Calculated properties

[HSE06] SrNi₄Sn₂, (101) surface slab, about 8 Å thick, with Cu for the outermost Ni: density of states within about 0.2 eV of the Fermi level = 0.406 states/eV per atom
[r2SCAN] orthorhombic Nb₄ZnC₂As (space group Amm2): volume = 14.4 Å³ per atom
[vdW-DF3-opt1] monoclinic Ti₆C₅O (space group C2/m): density of states within about 0.4 eV of the Fermi level = 0.282 states/eV per atom
[MEAM (force field)] V3Ni2 (space group I4/mmm), (110) surface, 3.5 Å film: surface energy = 2.13 J/m²
[BLYP] ZrNiSi2 (space group Cmcm), Co substituting for Ni, 1 in 8: density of states within about 0.4 eV of the Fermi level = 0.266 states/eV per atom
[PBEsol] cubic Ba₂ScZrO₆ (space group Fm3̄m), point defect Mo(Zr), 1 in 4 (remark: doubtful): density of states within about 0.4 eV of the Fermi level = 0.548 states/eV per atom
[MACE-MPA-0 (machine-learned potential)] Fe4Co3PtNi2 (space group Amm2), neutral Pt vacancy, 50-atom cell, from the pure elements: formation energy = 2.21 eV
[EAM (force field)] (010)-oriented orthorhombic Fe₂Pt₃ surface (space group Fdd2), 9.7 Å film (remark: doubtful: the cells may differ in a second way, such as a distortion that only some of them made, so their differences needn't come from the stated change): surface energy = 2.61 J/m²
[r2SCAN+rVV10] orthorhombic tin telluride (space group Pnma), 2D sheet, 1 layer: cleavage energy = 0.46 J/m²
[r2SCAN] Fe2CoGaC (space group P2/m), Zn substituting for Ga, 1 in 6: density of states within about 0.4 eV of the Fermi level = 0.594 states/eV per atom, spin polarisation near the Fermi level = -41.84 %, net spin moment of the cell = 31.98 μB, largest spin moment on one atom = 2.212 μB
[r2SCAN] tetragonal Pt₂CuZn (space group P4/mmm), point defect Li(Cu), 1 in 8: substitution energy = -0.85 eV
[HSE06] cubic antiperovskite Sr₃SnO, point defect Lu(Sr), 16.7% Lu: calculated gap between filled and empty levels = 0.000 eV
[sX-LDA] (101̄0)-oriented hexagonal Ca₃STe₂ surface (space group P6₃/mmc), 11.0 Å film (remark: doubtful: the cells may differ in a second way, such as a distortion that only some of them made, so their differences needn't come from the stated change): electron affinity = 3.76 eV
[r2SCAN] orthorhombic In₄N₃As (space group Pmm2), point defect Ge(In) (next to 2 N), 1 in 16: density of states within about 0.4 eV of the Fermi level = 0.077 states/eV per atom
[HSE06] (100)-oriented orthorhombic gadolinium aluminate surface, 5.3 Å film: ionization potential = 6.55 eV
[r2SCAN+SOC] (112̄0)-oriented hexagonal Sc₃Zr surface (space group P6̄m2), 4.9 Å film: density of states within about 0.2 eV of the Fermi level = 1.373 states/eV per atom
[HSE06] SnGeSe2 (space group P21/c), sheet, 2 layers: calculated band gap = 1.61 eV
[r2SCAN+D3(BJ)] zincblende magnesium sulfide, point defect Liᵢ⁰, 54-atom cell, Mg-rich (remark: doubtful: it includes the strain energy of another functional's geometry): formation energy = 0.82 eV
[HSE06] orthorhombic CsKAs₃ (space group Fmmm): density = 3.555 g/cm³, mean distance to the nearest neighbour = 2.887 Å, lattice constant a = 8.902 Å, lattice constant b = 10.14 Å, lattice constant c = 16.43 Å, mean distance from K to its 10 nearest neighbours = 3.562 Å
[HSE06] (100)-oriented tetragonal SrPd₂InSn surface (space group P4/nmm), 7.0 Å film (remark: doubtful: it includes the strain energy of another functional's geometry): surface energy = 0.83 J/m²
[PBEsol] tetragonal NbTaGe₂Sb₂ (space group P4mm): density of states within about 0.4 eV of the Fermi level = 0.270 states/eV per atom
[r2SCAN] Ir2NiCu2Al3 (space group Cmm2), neutral H interstitial, 32-atom cell: largest shift of a host atom = 0.095 Å
[HSE06] tetragonal Ca₂Ga₇Ge (space group P4̄m2), point defect V(Ca)⁰, 30-atom cell, from the pure elements (remark: doubtful: it includes the strain energy of another functional's geometry): formation energy = 2.03 eV
[r2SCAN+D3(BJ)+SOC] (111)-oriented cubic Fr₂PdBr₆ surface (space group Fm3̄m), 12.4 Å film (remark: doubtful: it includes the strain energy of another functional's geometry): surface energy = 0.15 J/m²